First-principles data

## trigonal Ce1 Cu2 P2 in P-3m1, temperature: 600
a constant relaxation time in r2SCAN with spin-orbit coupling results
Seebeck coefficient S at 600 K and zero doping: 378 μV/K

## altaite (lead telluride), temperature: 600, bands: hse06
Boltzmann transport at a constant relaxation time (r2SCAN's bands fitted to HSE06's, with spin-orbit coupling) results
Seebeck coefficient S at 600 K and zero doping: -37 μV/K

## tetragonal Ca2 H4 Ru1 in I4/mmm, temperature: 600, bands: hse06
Boltzmann transport at a constant relaxation time (r2SCAN's bands fitted to HSE06's, with spin-orbit coupling) results
Seebeck coefficient S at 600 K and zero doping: -152 μV/K

## UOI4 in I4/m
a constant relaxation time in r2SCAN with spin-orbit coupling results
Seebeck coefficient S at 600 K and zero doping: 159 μV/K
constant-relaxation-time thermoelectric power for 10²⁰ electrons/cm³ at 600 K: 126 μV/K
constant-relaxation-time thermoelectric power for 10²⁰ holes/cm³ at 600 K: 163 μV/K